Simulation summary

Formula  System  Method  Remark  s-projected atomic spin population (PAW sphere) [electrons]  p-orbital spin population in the atom's PAW sphere [electrons]
amorphous InGaZnO₄ (a-InGaZnO₄)  O atom (neighbours Ga at 1.88 Å (which has 4 O), Zn at 2.03 Å (4 O), In at 2.24 Å (5 O), In at 2.30 Å (5 O); 3.74 Å from the defect) at an O vacancy holding two H (charge +1; as H2; the missing O was bonded to 2 In and 1 Ga; nearest metals In at 2.1 Å, Ga at 2.3 Å, In at 3.0 Å, Ga at 3.7 Å and Ga at 3.8 Å)  r2SCAN  a learned potential made the glass; it may ionize in a larger cell; this form is never the stable one in HSE06  0.007  0.027